Simulation summary

compound  space group  case  experiment  method  remark  result
GaH2K  Cmcm  p-type conduction  -  r2SCAN + SOC  -  Seebeck coefficient at 600 K (doping 1e+18 per cm³) 677 μV/K; Seebeck coefficient at 600 K (doping 1e+19 per cm³) 478 μV/K; Seebeck coefficient at 600 K (doping 1e+20 per cm³) 279 μV/K; Seebeck coefficient at 600 K (doping 1e+21 per cm³) 67 μV/K
boron nitride (BN)  P6_3/mmc  p-type conduction  -  r2SCAN + SOC  -  Seebeck coefficient at 300 K (doping 1e+18 per cm³) 545 μV/K; Seebeck coefficient at 300 K (doping 1e+19 per cm³) 348 μV/K; Seebeck coefficient at 300 K (doping 1e+20 per cm³) 164 μV/K; Seebeck coefficient at 300 K (doping 1e+21 per cm³) 47 μV/K
cadmium oxide (CdO)  P6_3/mmc  -  CdO (Fm-3m): electronic permittivity = 5.9; CdO (NaCl type, Fm-3m): refractive index = 2.49 (average over various wavelengths)  DFT-r2SCAN  -  electronic permittivity 6.09; ionic permittivity 7.07; refractive index 2.47; birefringence 0.122; reflectance below the gap 0.179; electronic polarisability 4.60 Å³ per formula unit
As3Ge2Sn  C2/m  calculated at 600 K  -  r2SCAN+rVV10  -  frequency below which heat is carried (50%) 43 cm-1; frequency below which heat is carried (90%) 95 cm-1
MgNi2Sb2Zr  I-42d  -  -  DFT-r2SCAN  -  rms displacement at 298 K (Sb, c) 0.066 Å; rms displacement at 298 K (Sb, perpendicular to c) 0.066 Å
Rb3Sb2Br9  P-3m1  holes  -  r2SCAN + SOC  -  Seebeck coefficient at 300 K (doping 1e+18 per cm³) 539 μV/K; Seebeck coefficient at 300 K (doping 1e+19 per cm³) 340 μV/K; Seebeck coefficient at 300 K (doping 1e+20 per cm³) 146 μV/K; Seebeck coefficient at 300 K (doping 1e+21 per cm³) 27 μV/K
Cr6Ge6Ho  Amm2  -  -  DFT-r2SCAN  -  highest phonon frequency 327 cm-1; mean phonon frequency 177 cm-1; Debye temperature of the mean phonon frequency 340 K; widest phonon gap 0 cm-1; zero point energy 33.0 meV/atom; isochoric specific heat at 298 K 0.332 J/(g K)
silver nitrate (AgNO3)  R3m  -  -  DFT-r2SCAN  has imaginary modes  most imaginary phonon frequency -153 cm-1; highest phonon frequency 1430 cm-1; highest longitudinal phonon frequency at gamma 1430 cm-1
gallium antimonate (GaSbO4)  P2_1/c  calculated at 300 K  -  DFT-r2SCAN  -  frequency below which heat is carried (50%) 102 cm-1; frequency below which heat is carried (90%) 236 cm-1
B4Mn2Mo  Immm  -  -  DFT-PBEsol  -  resistivity at 300 K (a) 12 μΩ cm; resistivity at 300 K (b) 11 μΩ cm; resistivity at 300 K (c) 18 μΩ cm
SrInAsO  P63mc  -  -  DFT-r2SCAN  -  mean phonon frequency (Sr) 117 cm-1; mean phonon frequency (In) 137 cm-1; mean phonon frequency (As) 160 cm-1; mean phonon frequency (O) 341 cm-1
scandium niobate (ScNbO4)  Pnc2  calculated at 600 K  -  DFT-r2SCAN  -  median free path (heat carriers) 13 nm; median speed (heat carriers) 3.5 km/s; median lifetime (heat carriers) 3.0 ps
AlIrMnTa  F-43m  calculated at 600 K  -  DFT-r2SCAN  -  frequency below which heat is carried (50%) 87 cm-1; frequency below which heat is carried (90%) 141 cm-1
Br2Cu3O6Se2  C2/m  -  -  r2SCAN+rVV10  -  vibrational free energy (50 K) 56 meV/atom; vibrational free energy (100 K) 53 meV/atom; vibrational free energy (200 K) 37 meV/atom; vibrational free energy (298 K) 13 meV/atom; vibrational free energy (600 K) -97 meV/atom; vibrational free energy (1000 K) -299 meV/atom
Cu3STe3V  R3m  n-type carriers  -  r2SCAN + SOC  The undoped crystal's own electrons and holes change the coefficient by 10 μV/K or more up to 10¹⁹ per cm³ at 600 K and up to 10²⁰ at 900 K, and the second set's often at heavier doping and lower temperature too. Those values, of which some even have their sign reversed, hang on the gap, and on giving electrons and holes the same relaxation time. r2SCAN usually makes a gap too narrow. HSE06 gives these bands a gap of 0.99 eV  Seebeck coefficient at 300 K (doping 1e+18 per cm³) -687 μV/K; Seebeck coefficient at 300 K (doping 1e+19 per cm³) -489 μV/K; Seebeck coefficient at 300 K (doping 1e+20 per cm³) -295 μV/K; Seebeck coefficient at 300 K (doping 1e+21 per cm³) -131 μV/K
SiTi3  P4_2/n  -  -  DFT-r2SCAN  -  rms displacement along one axis at 298 K (Ti) 0.075 Å; rms displacement along one axis at 298 K (Si) 0.070 Å